Simulation summary

Compound	Space group	System	Method	Remark	Calculated widest DOS gap near the Fermi level E_F [eV]	Calculated ε(lowest unoccupied) − ε(highest occupied) [eV]
YSc3In3N7	R3m	O substituting for N (site 7 of 7), 4.76% O	rSCAN	doubtful: the moment doesn't fit the electron count, so bands are partly filled on this k-mesh	1.138	0.000